Calculated properties

Task: estimate the PET-OMAD-S (machine-learned potential) result for orthorhombic SnCs4Te2S2 [#35] (remark: doubtful: the cell and its end members may not have kept one structure).
Answer: alloy formation enthalpy from the P-43m parent compounds Cs4SnS4 and Cs4SnTe4 19.87 meV/atom